Calculated properties

According to r²SCAN, NaLaTi2O6 (Fm-3m) (remark: doubtful) has a reciprocal of the direction-averaged inverse hole effective mass of 1.324 m_e.